Computed values

compound; space group; system; method; remark; result
LiScPtSn; F-43m; +3% (001) biaxial strain, out-of-plane dimension fixed; DFT-r2SCAN; -; "E(ε) − E(0) 21.43 meV atom⁻¹; average in-plane stress (tensile positive) 6.482 GPa"
Ga2Al5P4Sb3; R3m; under biaxial strain of +4.5% in the (11-20) plane; DFT-HSE06; -; "E(ε) − E(0) 44.54 meV atom⁻¹; average in-plane stress (tensile positive) 6.293 GPa"
AlB2-type TaB2; -; under biaxial strain of +1.2% in the (10-10) plane; PET-MAD-S 1.6 (machine-learned potential); -; "E(ε) − E(0) 4.182 meV atom⁻¹; average in-plane stress (tensile positive) 6.127 GPa"
delafossite ScCuO2; R-3m; -2.4% [0001] uniaxial strain; DFT-r2SCAN; -; "E(ε) − E(0) 7.496 meV atom⁻¹; uniaxial stress σ (positive in tension) -7.651 GPa"
CsKAg2O4; C2; -3% biaxial strain in the (001) plane, other dimensions held; DFT-r2SCAN; -; "E(ε) − E(0) 6.822 meV atom⁻¹; average in-plane stress (tensile positive) -1.750 GPa"
ordered Ga0.4Al0.6As; Cm; -2.4% [100] uniaxial strain; vdW-DF3-opt1; -; "E(ε) − E(0) 5.276 meV atom⁻¹; uniaxial stress σ (positive in tension) -2.983 GPa"
MgAl2O4 spinel; Fd-3m; -2% biaxial strain in the (110) plane; PET-OMAD-S (machine-learned potential); -; "E(ε) − E(0) 9.220 meV atom⁻¹; average in-plane stress (tensile positive) -7.856 GPa"
ordered Sr0.2Ca0.8O; C2/m; under biaxial strain of +1.6% in the (001) plane; MACE-MPA-0 (machine-learned potential); -; "E(ε) − E(0) 4.960 meV atom⁻¹; average in-plane stress (tensile positive) 3.226 GPa"
Pt; -; under biaxial strain of +0.5% in the (110) plane; PET-OMAD-S (machine-learned potential); -; "E(ε) − E(0) 0.567 meV atom⁻¹; average in-plane stress (tensile positive) 1.229 GPa"
Ag3TiF7; R3m; uniaxially strained by +2% along [11-20], zero transverse strain; r2SCAN+rVV10; -; "E(ε) − E(0) 1.517 meV atom⁻¹; uniaxial stress σ (positive in tension) 1.818 GPa"
Sn3S5Se; P31m; under biaxial strain of +0.75% in the (0001) plane; rVV10; -; "E(ε) − E(0) 1.030 meV atom⁻¹; average in-plane stress (tensile positive) 0.902 GPa"
ZrSiC2; P63mc; -2.25% biaxial strain in the (0001) plane, other dimensions held; DFT-PBEsol; -; "E(ε) − E(0) 17.08 meV atom⁻¹; average in-plane stress (tensile positive) -9.472 GPa"
Ni2Ga2Al; P-3m1; under biaxial strain of +1% in the (0001) plane; DFT-PBEsol; doubtful; E(ε) − E(0) 2.633 meV atom⁻¹
GaAl3As2Sb2; P3m1; +2.25% shear strain between [0001] and [11-20]; r2SCAN+rVV10+SOC; -; "E(ε) − E(0) 1.179 meV atom⁻¹; τ_shear 0.650 GPa"
Rb2NaP; P6_3/mmc; under biaxial strain of -0.75% in the (0001) plane; DFT (LDA); -; "E(ε) − E(0) 0.452 meV atom⁻¹; average in-plane stress (tensile positive) -0.316 GPa"
Y4Se3SCl4; Fmm2; +1.5% [100]/[001] shear strain; r2SCAN+D3(BJ)-ATM; -; "E(ε) − E(0) 0.138 meV atom⁻¹; τ_shear 0.104 GPa"
Al2PAs; P-4m2; -3% biaxial strain in the (110) plane; PET-MAD-S 1.6+D3(BJ) (machine-learned potential); -; "E(ε) − E(0) 14.75 meV atom⁻¹; average in-plane stress (tensile positive) -3.851 GPa"
Li2HfCl6; R-3; uniaxially strained by -3% along [11-20], zero transverse strain; rVV10; -; "E(ε) − E(0) 3.398 meV atom⁻¹; uniaxial stress σ (positive in tension) -1.699 GPa"
ordered Mg0.5Zn0.5Se0.25Te0.75; P-4m2; +0.75% [100]/[001] shear strain; DFT (LDA); -; "E(ε) − E(0) 0.086 meV atom⁻¹; τ_shear 0.127 GPa"
MgCO3; P321; +2% [0001] uniaxial strain; PET-MAD-S 1.6 (machine-learned potential); -; "E(ε) − E(0) 1.702 meV atom⁻¹; uniaxial stress σ (positive in tension) 2.893 GPa"
InPS3Se; P1; +1.5% [001] uniaxial strain; DFT-r2SCAN; -; "E(ε) − E(0) 0.594 meV atom⁻¹; uniaxial stress σ (positive in tension) 0.504 GPa"
Al2SnSe; I-42d; under biaxial strain of +2% in the (110) plane; vdW-DF2; -; "E(ε) − E(0) 4.881 meV atom⁻¹; average in-plane stress (tensile positive) 1.449 GPa"
Se; P3_121; +0.75% [11-20]/[0001] shear strain; vdW-DF2; -; "E(ε) − E(0) 0.095 meV atom⁻¹; τ_shear 0.130 GPa"
Pt3Cd; Pm-3m; +0.8% biaxial strain in the (001) plane; PET-MAD-S 1.6 (machine-learned potential); -; "E(ε) − E(0) 0.932 meV atom⁻¹; average in-plane stress (tensile positive) 1.115 GPa"
Ba3SrTa2O9; P-3m1; under biaxial strain of +1.2% in the (10-10) plane; DFT-PBEsol; -; "E(ε) − E(0) 2.352 meV atom⁻¹; average in-plane stress (tensile positive) 2.011 GPa"
MnNi3Ga2; P-3m1; under biaxial strain of +0.75% in the (0001) plane; DFT-HSE06; doubtful; "E(ε) − E(0) 1.227 meV atom⁻¹; average in-plane stress (tensile positive) 2.389 GPa"
InGa4AlSb6; P3m1; uniaxially strained by -4.5% along [11-20], zero transverse strain; DFT-r2SCAN; -; "E(ε) − E(0) 20.25 meV atom⁻¹; uniaxial stress σ (positive in tension) -5.014 GPa"
anatase TiO2; I4_1/amd; +1% [110] uniaxial strain; PET-MAD-S 1.6 (machine-learned potential); -; "E(ε) − E(0) 0.580 meV atom⁻¹; uniaxial stress σ (positive in tension) 1.638 GPa"
TaP; I4_1md; under biaxial strain of -0.8% in the (001) plane; DFT-r2SCAN; -; "E(ε) − E(0) 2.510 meV atom⁻¹; average in-plane stress (tensile positive) -3.200 GPa"
Ba2SrAs2; P-3m1; +1.5% biaxial strain in the (0001) plane; DFT-PBEsol; -; "E(ε) − E(0) 3.222 meV atom⁻¹; average in-plane stress (tensile positive) 0.983 GPa"
ordered In0.8Ga0.2P0.6As0.4; R3m; uniaxially strained by +3% along [11-20], zero transverse strain; GFN1-xTB (tight binding); -; "E(ε) − E(0) 6.368 meV atom⁻¹; uniaxial stress σ (positive in tension) 2.613 GPa"
ZnCd2Se3; P3m1; -3% [0001] uniaxial strain; DFT-r2SCAN; -; "E(ε) − E(0) 5.414 meV atom⁻¹; uniaxial stress σ (positive in tension) -2.110 GPa"